DFT results

1. ordered Hf₀.₅Zr₀.₅O₂ (No. 7), gold incorporated on the hafnium sublattice, polar orthorhombic phase, Hf and Zr in alternate (001) planes, charge 0, spin 1/2, about C1 symmetry, nucleus: O with 2 Hf at 2.04 to 2.12 Å and 1 Zr at 2.16 Å, 2.52 Å from the atom with the most spin: PBEsol on HSE06 geometries isotropic ¹⁷O hyperfine coupling a -8.07 MHz, axial ¹⁷O hyperfine coupling b (A∥ = a + 2b) -10.7 MHz, quadrupole coupling eQVzz/h of ¹⁷O 1.10 MHz, net spin on the atom (in its Voronoi cell) 0.069 electrons
2. bixbyite Y₂O₃, oxygen interstitial neighboring an oxygen interstitial, charge -1, spin 1/2, about C1 symmetry, nucleus: O with 1 O at 2.22 Å and 4 Y at 2.26 to 2.36 Å, 2.22 Å from the atom with the most spin: PBEsol on HSE06 geometries (remark: this charge is never the stable one) isotropic ¹⁷O hyperfine coupling a -49.4 MHz, axial ¹⁷O hyperfine coupling b (A∥ = a + 2b) -55.8 MHz, quadrupole coupling eQVzz/h of ¹⁷O -5.46 MHz, net spin on the atom (in its Voronoi cell) 0.364 electrons
3. theta-Al₂O₃, vacant oxygen site neighboring nitrogen incorporated on the oxygen sublattice, charge 0, spin 1/2, on the O site with 3 Al at a mean 1.83 Å and the O site with 4 Al at a mean 1.93 Å, about Cs symmetry, nucleus: O with 3 Al at 1.76 to 1.88 Å, 3.19 Å from the atom with the most spin, mean of 2 alike: HSE06 (remark: this charge is never the stable one) isotropic ¹⁷O hyperfine coupling a -12.5 MHz, axial ¹⁷O hyperfine coupling b (A∥ = a + 2b) -2.41 MHz, quadrupole coupling eQVzz/h of ¹⁷O 2.79 MHz, field-gradient asymmetry η 0.16, net spin on the atom (in its Voronoi cell) 0.029 electrons, net s spin on the atom (in its PAW sphere) 0.002 electrons
4. monoclinic HfO₂ (No. 14), iridium incorporated on the hafnium sublattice, charge +2, spin 3/2, about C1 symmetry, nucleus: O with 1 Ir at 1.99 Å and 3 Hf at 2.21 to 2.40 Å, 1.99 Å from the atom with the most spin: PBEsol on HSE06 geometries (remark: the ground state is unsure) isotropic ¹⁷O hyperfine coupling a -2.66 MHz, axial ¹⁷O hyperfine coupling b (A∥ = a + 2b) 3.97 MHz, quadrupole coupling eQVzz/h of ¹⁷O -4.30 MHz, net spin on the atom (in its Voronoi cell) 0.143 electrons
5. monoclinic ZrO₂, tantalum incorporated on the zirconium sublattice neighboring chlorine incorporated on the oxygen sublattice, charge 0, spin 1, on the O site with 3 Zr at a mean 2.09 Å, about C1 symmetry, nucleus: O with 3 Zr at 2.15 to 2.21 Å and 1 Ta at 2.16 Å, 2.16 Å from the atom with the most spin: r2SCAN on HSE06 geometries (remark: in a test radical the isotropic part was over 25% off the all-electron value) isotropic ¹⁷O hyperfine coupling a -3.70 MHz, axial ¹⁷O hyperfine coupling b (A∥ = a + 2b) 2.22 MHz
6. MgO (Fm-3m), N on O's site next to a vacancy of O, charge +2, spin 1/2, about C2 symmetry, nucleus: O with 6 Mg at 2.07 to 2.17 Å, 2.9 Å from the atom with the most spin, mean of 2 alike: HSE06 isotropic ¹⁷O hyperfine coupling a -3.74 MHz, axial ¹⁷O hyperfine coupling b (A∥ = a + 2b) -3.68 MHz, quadrupole coupling eQVzz/h of ¹⁷O -0.70 MHz, field-gradient asymmetry η 0.89, net spin on the atom (in its Voronoi cell) 0.019 electrons, net s spin on the atom (in its PAW sphere) 0.001 electrons
7. antiferrodistortive SrTiO₃, scandium incorporated on the titanium sublattice neighboring sodium incorporated on the strontium sublattice, charge -1, spin 1/2, about C1 symmetry, nucleus: O with 2 Ti at 1.92 to 2.01 Å and 2 Sr at 2.65 to 2.71 Å, 2.7 Å from the atom with the most spin: HSE06 (remark: this charge is never the stable one; some of the distortion may be the host's own) isotropic ¹⁷O hyperfine coupling a -5.71 MHz, axial ¹⁷O hyperfine coupling b (A∥ = a + 2b) -6.70 MHz, quadrupole coupling eQVzz/h of ¹⁷O -1.45 MHz, field-gradient asymmetry η 0.62, net spin on the atom (in its Voronoi cell) 0.037 electrons, net s spin on the atom (in its PAW sphere) 0.001 electrons
8. alpha-quartz SiO2 (P3221), Ga on Si's site next to interstitial Cu, charge -1, spin 1/2, about C1 symmetry, nucleus: O with 1 Si at 1.60 Å, 1 Ga at 1.85 Å and 1 Cu at 1.96 Å, 1.96 Å from the atom with the most spin: DD-PBE0 on HSE06 geometries (remark: this charge is never the stable one) isotropic ¹⁷O hyperfine coupling a -34.8 MHz, axial ¹⁷O hyperfine coupling b (A∥ = a + 2b) -3.35 MHz, net spin on the atom (in its Voronoi cell) 0.021 electrons
9. hexagonal La2O3 (P-3m1), Si on La's site next to Sr on La's site, charge +1, spin 1/2, about C1 symmetry, nucleus: O with 5 La at 2.61 to 2.81 Å and 3 O at 2.80 to 2.98 Å, with the most spin: DD-PBE0 on HSE06 geometries (remark: a lower, rearranged state exists) isotropic ¹⁷O hyperfine coupling a -42.2 MHz, axial ¹⁷O hyperfine coupling b (A∥ = a + 2b) -125 MHz, quadrupole coupling eQVzz/h of ¹⁷O -15.3 MHz, net spin on the atom (in its Voronoi cell) 0.866 electrons
10. monoclinic Ga₂O₃, magnesium incorporated on the gallium sublattice neighboring hafnium incorporated on the gallium sublattice, charge +1, spin 1/2, on the Ga site with 6 O at a mean 2.00 Å and the Ga site with 6 O at a mean 2.00 Å, about C1 symmetry, nucleus: O with 2 Ga at 1.81 to 1.82 Å and 1 Mg at 1.98 Å, 2.89 Å from the atom with the most spin: PBEsol on HSE06 geometries isotropic ¹⁷O hyperfine coupling a -4.91 MHz, axial ¹⁷O hyperfine coupling b (A∥ = a + 2b) -13.1 MHz, quadrupole coupling eQVzz/h of ¹⁷O 4.39 MHz, net spin on the atom (in its Voronoi cell) 0.085 electrons
11. ZrSiO₄ (No. 141), yttrium incorporated on the zirconium sublattice neighboring lanthanum incorporated on the zirconium sublattice, charge 0, spin 1, about C1 symmetry, nucleus: O with 1 Si at 1.65 Å and 2 Zr at 2.12 to 2.89 Å, with the most spin: HSE06 (remark: the defect's images may have set the spin's place) isotropic ¹⁷O hyperfine coupling a -27.2 MHz, axial ¹⁷O hyperfine coupling b (A∥ = a + 2b) -47.2 MHz, quadrupole coupling eQVzz/h of ¹⁷O -9.67 MHz, field-gradient asymmetry η 0.75, net spin on the atom (in its Voronoi cell) 0.579 electrons, net s spin on the atom (in its PAW sphere) 0.011 electrons
12. HfSiO₄ (No. 141), fluorine incorporated on the oxygen sublattice neighboring boron incorporated on the silicon sublattice, charge -1, spin 1/2, about Cs symmetry, nucleus: O with 1 Si at 1.65 Å and 2 Hf at 2.08 to 2.25 Å, 2.85 Å from the atom with the most spin, mean of 2 alike: PBEsol on HSE06 geometries (remark: this charge is never the stable one) isotropic ¹⁷O hyperfine coupling a -45.7 MHz, axial ¹⁷O hyperfine coupling b (A∥ = a + 2b) -5.93 MHz, quadrupole coupling eQVzz/h of ¹⁷O 2.67 MHz, net spin on the atom (in its Voronoi cell) 0.051 electrons
13. wurtzite ZnO (P63mc), Ir on Zn's site, charge 0, spin 3/2, about C3v symmetry, nucleus: O with 3 Zn at 1.96 to 1.97 Å and 1 Ir at 2.13 Å, 2.13 Å from the atom with the most spin: PBEsol on HSE06 geometries isotropic ¹⁷O hyperfine coupling a -15.0 MHz, axial ¹⁷O hyperfine coupling b (A∥ = a + 2b) -3.19 MHz, quadrupole coupling eQVzz/h of ¹⁷O -1.84 MHz, net spin on the atom (in its Voronoi cell) 0.155 electrons